{"compound": "zinc-blende ZnSe", "space_group": "F-43m", "system": "N on Se's site", "method": "r2SCAN, against HSE06's band edges", "EC − ED [eV]": 2.41, "acceptor ionization energy ΔEA from the valence band edge [eV]": 0.10, "min(ET − EV, EC − ET) for the deepest defect level [eV]": 0.10}
{"compound": "wurtzite AlN", "space_group": "P63mc", "system": "O on N's site", "method": "r2SCAN, against HSE06's band edges", "EC − ED [eV]": 0.35, "acceptor ionization energy ΔEA from the valence band edge [eV]": 5.25, "min(ET − EV, EC − ET) for the deepest defect level [eV]": 0.35}